Simulation summary

Formula, observed, Functional, Calculated band gap [eV]
cubic In2Ge2O7, In2Ge2O7 (C2/m): band gap 4.43 eV, rev-vdW-DF2, 1.5